First-principles data

We ran rev-vdW-DF2//r2SCAN+rVV10 on the etch reaction NiO(s) + 2 HCOOH(g) → Ni(HCOO)2(g) + H2O(g) of NiO in its bulk form in Fm-3m (remark: only r2SCAN+rVV10 has a lab check's verdict; another spin state is close in energy) and found that its overall reaction energy per atom removed is 1.18 eV.
When an AB-type thermal ALD process for NiSi2 (A = Ni(Me-amd)2, B = Si2H6) on NiSi2(111) with Si termination (doses: 10 Pa for 2 s then 100 Pa for 10 s, with 5 s purges, Me-amd: N,N'-dimethylacetamidinate) is calculated with a mean-field microkinetic model on optB88-vdW//rev-vdW-DF2 (worse than guessing on published processes) (remark: this model missed its lab check; growth from the precursor alone may be false; the precursor already loosens a ligand as it lands; the model has no sink for the precursor's carbon, so any that stays limits growth; saturation is unsure, as dense layers rebuild the surface; self-limited growth, with solid Si3N4 favoured; not yet steady), the net Ni growth per cycle (200 °C) is 0.34 atoms/nm² and the net Si growth per cycle (200 °C) is 0.68 atoms/nm².
When the reaction H* + H* → H2(g) (recombinative desorption) at neighbouring atoms of two dimers in one row (Si-H and Si-H) on otherwise clean Si(001)-2×1 with one P atom occupying the closest equivalent top site that is not bonded to the site (surface supercell of 2.36 nm²) is calculated with r2SCAN+rVV10 (remark: a bare dimer is flat rather than buckled in some state), the zero-point correction to the activation barrier is -0.10 eV and the zero-point correction to the reaction energy (to the separated products) is -0.16 eV.
We ran a collision-limit estimate on ωB97M(2)//PBE0-D3(BJ) with Lindemann falloff on the gas-phase reaction Cu(acac)2 → Cu(CH3C(O)CHCO)(acac) + CH3 (acac: acetylacetonate) (remark: not checked against measurements) and found that its log10 of an upper bound on the rate constant in s⁻¹ (300 °C, in 100 Pa of N2) is -4.5.
We ran rev-vdW-DF2//r2SCAN+rVV10 on the reaction B2H6 → B2H5* + H* on bare Si0.5Ge0.5(100) in the p(2×2) buckled-dimer reconstruction (supercell area of 1.22 nm²) (remark: r2SCAN+rVV10 missed its lab check on barriers; a lower path may exist; one random arrangement of the alloy; other bonds change too) and found that its activation barrier (from the adsorbed state) is 0.20 eV and its transition-state energy (relative to the separated reactants) is -0.15 eV.
We ran DFT-r2SCAN on the Al-O pair (Al on Si's site and O off-centre on a vacant Ni site) in NiSi in No. 62 (MnP prototype, 96-site cell, pair distance d = 1.85 Å vs 2.31 Å between their ideal sites, no host neighbors in common, O 2-fold coordinated by Si) and found that its shortest O-Si distance is 1.72 Å and its displacement of O off the lattice site is 1.13 Å.
We ran harmonic transition-state theory on r2SCAN+rVV10//rev-vdW-DF2 on *Ru(CH2CHCH2) → *Ru + *CH2CHCH2 on Ru(0001) (remark: the same calculation in rev-vdW-DF2 missed its lab check on barriers) and found that its log10 of the forward rate constant in s⁻¹ (200 °C) is 8.7, its log10 of the forward rate constant in s⁻¹ (300 °C) is 9.2, its log10 of the forward rate constant in s⁻¹ (400 °C) is 9.5 and its log10 of the backward rate constant in s⁻¹ (300 °C, per site at unit coverages) is 8.0.
We ran DFT-r2SCAN on Si-site B at the (131) twin boundary in the C54 phase of TiSi2 (most stable site, one solute atom per 0.73 nm², with a the shortest axis and c the longest) and found that its shortest B-Si distance from the solute is 2.05 Å, its shortest B-Ti distance from the solute is 2.40 Å, its Bader charge of the B solute is -1.65 e and its Voronoi volume of the B solute is 12.2 Å³.
When the reaction ZnCl2(PMe3)* + 2 H* (on O) → Zn vacancy holding 2 H + ZnCl2(PMe3)(g) at a top Zn atom (originally bonded to 3 O) on bare wurtzite ZnO(10-10) (1.34 nm² cell) is calculated with ωB97M-V//r2SCAN+rVV10 (remark: not checked against measurements; a state may be metastable), the desorption energy of the etch product is 3.39 eV.
We ran r2SCAN+rVV10 on H2O on the bare NiAl(110) surface (molecularly adsorbed at 1.08 per nm²) and found that its deformation energy of the surface is 0.05 eV, its deformation energy of the adsorbate is 0.02 eV, its interaction energy of the deformed adsorbate and surface is -0.71 eV, its nonlocal dispersion term of the adsorption energy is -0.12 eV, its zero-point energy change on adsorption is 0.08 eV and its highest harmonic wavenumber of the adsorbate is 3724 cm-1.
We ran rev-vdW-DF2 on Al(CH3CH(CH2)CH3)Br2(ads) on Al3Sc(111) terminated by a mixed Al/Sc layer and found that its longest C-C bond length within the adsorbate is 1.54 Å.
We ran PBE0-D3(BJ)//ωB97X-D3(BJ) on the EI fragmentation of gaseous Al(OH) to Al⁺ (Al(OH) + e⁻ → Al⁺ + OH + 2e⁻) (remark: not checked against measurements) and found that its thermochemical threshold energy at 0 K is 11.48 eV.
When a free-standing (101) slab of tetragonal (P42/nmc) Hf0.5Zr0.5O2 with 2 cation layers (cations ordered in alternating Hf and Zr planes, 4 H2O added to each face of the 45 Å² surface cell, Miller indices for a 3.6 × 3.6 × 5.2 Å cell) is calculated with r2SCAN+rVV10 (remark: not checked against measurements; sensitive to the arrangement of H), the magnitude of the difference between its faces' vacuum levels is 0.02 eV and the change in ionisation energy from the bare film (from the bulk band edge, mean of both faces) is -1.71 eV.
We ran ωB97M-V//r2SCAN+rVV10 on the reaction O-H* + Ge2H6 → O-GeH2(GeH3)* + H2 on SiOCH model surface of methylated a-SiO2 (2.8 Si-CH3/nm², 1.4 OH/nm²) (supercell area of 1.45 nm²) (remark: not checked against measurements; one patch of a glass that a learned potential made; the slab may have a lower form) and found that its reaction energy (from the separated reactants to the adsorbed products) is -0.47 eV, its reaction energy (from the separated reactants to the separated products) is -0.41 eV and its desorption energy of the gaseous product is 0.07 eV.
We ran r2SCAN+rVV10 on 1H-WSe2 monolayer, free-standing, with one top-side Se point vacancy and one Sc atom (remark: not checked against measurements) and found that its barrier to pass through the sheet from where it lands (from above) is 4.34 eV and its barrier to pass through the sheet from where it lands (from below) is 1.52 eV.
We ran DFT-HSE06 on a Si dangling bond (backed by three N) near the interface of SiO2 on Si3N4 (model 2) (5.4 Å into the a-Si3N4 from interface 1) (remark: one site in one model; a metastable level; this method missed its lab check) and found that its transition level above valence band of amorphous Si3N4 (+1/0) is 1.80 eV, its transition level below conduction band of amorphous Si3N4 (+1/0) is 2.64 eV, its transition level above valence band of amorphous SiO2 (+1/0) is 4.56 eV and its transition level below conduction band of amorphous SiO2 (+1/0) is 2.91 eV.
When a free-standing 0.81 nm diameter [110] nanowire of ZrN in No. 225 (wire stoichiometry Zr7N7, 14 atoms in the 1D unit cell, temperature 300 K, axial current flow) is calculated with RPBE on rescaled r2SCAN geometries (remark: not checked against measurements), the ballistic conductance is 2.69 G₀, the ballistic conductance per cross-sectional area is 0.396 ×10¹⁵ S/m², the ratio to the bulk's ballistic conductance per area is 0.355, the ratio to the bulk's conductivity (at the same constant relaxation time) is 0.141 and the share of the ballistic conductance in the majority spin channel is 63 %.
When substitutional N at the O site in amorphous InGaZnO4 quenched at 270 K/ps (O site, original bond lengths Ga–O 1.90 Å, Zn–O 1.98 and 2.05 Å, In–O 2.19 Å, EF at the CBM, referenced to ½N2 and ½O2) is calculated with DD-PBE0 (remark: a learned potential made the glass; not checked against measurements, and a related check on crystals missed; a single hole may be bound too weakly; one site in one model), the formation energy (charge 0) is 4.79 eV.
We ran rev-vdW-DF2 on the reaction CHCHCHCH* → CHCHCH* + CH* on Al-terminated θ-CuAl2(001) and found that its C-C distance in the transition state (breaking bond) is 2.08 Å, its magnitude of the transition state's imaginary frequency (rigid slab) is 405 cm-1, its net Bader charge on the adsorbate in the transition state is -3.33 e and its zero-point correction to the forward barrier is -0.08 eV.
When defect complex V_O + 2 F near the heterointerface of an amorphous Al2O3 film on amorphous InGaZn4O7 (1.9 Å into the a-Al2O3 from interface 1) is calculated with DFT-HSE06 (remark: one site in one model; shallow levels aren't counted), the stable charge with the Fermi level at the VBM of amorphous InGaZn4O7 is 2 e and the stable charge with the Fermi level at the CBM of amorphous InGaZn4O7 is 0.00 e.
When m-phase ZrO2 (P21/c) with a titanium content of 12.5% of all cations (εxx = εyy = +2% referred to the polar phase's (001) plane, this phase's own lowest-energy orientation, one SQS realization, Zr28Ti4O64) is calculated with r2SCAN+rVV10, the mean Born effective charge of Ti is 5.20 e, the mean Born effective charge of Zr is 5.34 e and the mean Born effective charge of O is -2.66 e.
When an N(Si)2(Al) dangling-bond defect near the interfaces of Si3N4 with the polar faces of Al0.25Ga0.75N (1.2 Å into the amorphous Si3N4 from interface 1, the metal face, (0001), of Al0.25Ga0.75N against Si3N4, total charge 0, reaction: N• + H2 → N-H + H) is calculated with DFT-r2SCAN (remark: one path at one site in one model; the released atom ends up bonded, not free; an end point may not be fully relaxed; not checked against measurements), the reverse barrier is 0.57 eV.
When Ce-substituted Pca2₁ ZrO2, 6.25% of cation sites ((001) film with εxx = εyy = -3% in the film plane, one quasirandom Zr30Ce2O64 supercell, monodomain, index 1 for the long axis, index 3 for the polarization direction relative to fluorite) is calculated with r2SCAN+rVV10 (remark: not checked against measurements), the piezoelectric constant e31 is -0.56 C/m², the piezoelectric constant e32 is -2.15 C/m², the piezoelectric constant e15 is 0.05 C/m² and the piezoelectric constant e24 is 0.92 C/m².
When the aqueous conversion of [Ga(N2H5)(OH)(H2O)4]³⁺ (octahedral, singlet, ligand bound by 1 amine N, protonated at amine N) to [Ga(N2H4)(H2O)5]³⁺ (octahedral, singlet, ligand bound by 1 amine N) (balanced by liquid water; ligand, in any protonation state: hydrazine) is calculated with PBE0-D3(BJ)/SMD//B3LYP-D4 with no outer waters (remark: not checked against measurements), the standard Gibbs energy change at 25 °C is 5.4 kJ/mol.